First-principles data

MgMnPt₄Au₂N₂ in No. 139, same cell size and shape as MgMnNi₄Au₂N₂ by HISS -> computed electronic band gap 0.00 eV
Si₄Ge₃Sn in No. 8, (001)-plane biaxial strain: -1% by DFT (PBEsol) -> computed electronic band gap 0.00 eV
WMoRu2 in Cmmm by DFT (PBEsol) -> computed electronic band gap 0.00 eV
MnPtS4 in P-1 by PBEsol+DMFT -> computed electronic band gap 0.36 eV
PbSn4SeTe4 in I4mm by r²SCANh (remark: doubtful) -> computed electronic band gap 0.53 eV
CaGa₂S₂Se₂ in No. 66 by HSE12 -> computed electronic band gap 3.55 eV
zinc-blende SiGe, 3 GPa by r2SCAN meta-GGA -> computed electronic band gap 0.72 eV; vs expt.: Si0.5Ge0.5 (alloy, amorphous): optical gap 1.43 eV (film, hydrogenated a-Si,Ge:H, about 50 at.% Ge, magnetron sputtered, Tauc plot)
PdNi2Ga in P4/mmm, +1.6% biaxial strain in the (110) plane, other dimensions held by HSE06 hybrid DFT (remark: doubtful: it relaxed to a cell whose proportions differ from the given one's by over 8%) -> computed electronic band gap 0.00 eV
Ba₃GaO₅ in No. 140 by SCAN+rVV10 -> computed electronic band gap 0.00 eV
MgCd₂ZnSe₄ in No. 111 by revM11 -> computed electronic band gap 6.38 eV
In₄Se₅S in No. 8, uniaxially strained by +1.2% along [010] by r²SCANh -> computed electronic band gap 1.32 eV
In₃Ga₂As₅ in No. 44 by r²SCANh -> computed electronic band gap 0.73 eV
HfCoCuSi₂ in No. 119 by r²SCAN+rVV10 -> computed electronic band gap 0.00 eV
MgCN₂ (magnesium cyanamide) in No. 166, uniaxial strain ∥ [0001]: +1%, transverse dimensions constant by DD-r²SCANH -> computed electronic band gap 6.47 eV
HfSSe in No. 12, same cell size and shape as PtSSe by HSE06 hybrid DFT -> computed electronic band gap 0.41 eV
Ta₃W₄Ru in No. 25 by r²SCAN+rVV10 -> computed electronic band gap 0.00 eV